| compound | space group | system | theory | remark | result |
|---|---|---|---|---|---|
| AuGa3(NO2)4(NO3)16 | C2, #5 | (11-1) facet | r²SCAN+rVV10 | perhaps lowered by a distortion | surface energy σ 0.26 J m-2 |
| CaNiIr | Imma | - | DFT-r2SCAN | the magnetic order is undecided | largest local moment 0.15 μB; saturation magnetization 0.05 T; spin polarization ratio at the Fermi energy (absolute value) 7 %; energy of the lowest non-ferromagnetic order relative to the ferromagnetic state 1 meV per magnetic atom |
| Ra5Nb4O15 | P-3m1, #164 | (0001) facet | DFT-r2SCAN | - | VBM depth below vacuum 4.84 eV |
| coesite (SiO2) | - | Li at an interstitial site (Li(i)) | r²SCAN, against HSE06's band edges | - | EC − ED 1.44 eV; distance of the deepest charge transition level from the closer band edge 1.44 eV |
| V8Cr | I4/mmm | (211) surface | DFT-r2SCAN | - | surface energy σ 2.72 J m-2 |
| Fe13Ni3 | Amm2, #38 | (010) facet | DFT-r2SCAN | - | surface energy σ 2.47 J m-2 |
| Bi24PtSb7Se48 | Cm | - | r²SCAN+rVV10 | the magnetic order is undecided | largest local moment 0.33 μB; saturation magnetization 0.00 T; energy of the lowest non-ferromagnetic order relative to the ferromagnetic state 0.0 meV per magnetic atom |
| MgGeF6 | R-3, #148 | - | DFT-r2SCAN | - | G-modulus 40 GPa; elastic modulus (E) 83 GPa |